Computed values

compound & symmetry & method & B0 [GPa] \\
\hline
Ga2 Se1 Si1 & No. 122 & HSE & 62 \\
C1 Hf2 N3 Ta2 & No. 164 & GGA-PBEsol & 313 \\